Simulation summary

| formula | symmetry | system | functional | remark | calculated band gap [eV] | experiment |
|---|---|---|---|---|---|---|
| Y2Au2Bi | P4/mbm | (100) surface, 3.9 Å film | r2SCAN | - | 0.00 | - |
| (110) tetragonal Al$_{5}$Cu$_{3}$NiCo surface | P4mm | 6.2 Å slab | HSE06 | - | 0.00 | - |
| YGaI4 | C2/m | sheet, 1 layer | HISS | - | 2.42 | - |
| tetragonal NbRb$_{2}$O$_{3}$F | I4mm | - | HSE06 | - | 3.01 | - |
| (10$\bar{1}$0) hexagonal Sn$_{3}$Ni$_{2}$RhSc$_{3}$ surface | P$\bar{6}$2m | 18.8 Å slab | HSE06 | - | 0.00 | - |
| hexagonal Al$_{3}$PtCo$_{2}$Zr$_{3}$ | P$\bar{6}$2m | - | HSE03 | - | 0.00 | - |
| V3Ru | Cmcm | (001) surface, 10.4 Å film | r2SCAN+SOC | - | 0.00 | - |
| tetragonal Fe$_{2}$MnF$_{8}$ | I$\bar{4}$2m | - | HSE06 | not the ground state | 3.13 | - |
| FrTl2Cl3 | I4/mmm | (100) surface, 7.0 Å film | r2SCAN+SOC | - | 2.86 | - |
| HfNiGe | F-43m | (110) surface, 8.2 Å film | vdW-DF3-opt2 | doubtful: the gap is so narrow that the bands may be crossed or inverted | 0.02 | - |
| orthorhombic aluminum(III) oxide (Al$_{2}$O$_{3}$) | Cmc2$_{1}$ | (100) slab, 14.6 Å slab | HSE06 | - | 3.61 | bulk Al2O3 (phase not stated): band gap = 9.1 eV (single crystal, from linear temperature dependence to 0 K, VUV reflectance) |
| Rb2ReBr6 | Fm-3m | - | revTPSS | not the ground state | 1.08 | - |